With r2SCAN meta-GGA, we obtain for Mo₄S₂AsTe₅ (P3m1, no. 156) (two solute atoms far from each other) (remark: doubtful: it includes the strain energy of another functional's geometry) a pairwise interaction energy ΔE_int (positive = repulsive) of 0.344 eV. Calculations on the (0001) surface of Fe3Sn (P63/mmc) (4.3 Å film) with r2SCAN meta-GGA yield an electronic density of states near the Fermi level (within about 0.2 eV) of 0.804 states/eV per atom, a spin polarization near E_F of -43.43 % and a maximum spin magnetic moment on a single atom of 2.855 μB. With r2SCAN meta-GGA, we obtain for a (111) slab of AuGa₂ (Fm3̄m, no. 225) (thickness t = 14.1 Å) an electronic density of states near the Fermi level (within about 0.2 eV) of 0.375 states/eV per atom. With LAK, we obtain for a sheet of AlB3N4 (remark: doubtful: it includes the strain energy of another functional's geometry) an enthalpy of mixing from the two-dimensional end members BN and AlN of the same structure type of 272.0 meV atom⁻¹.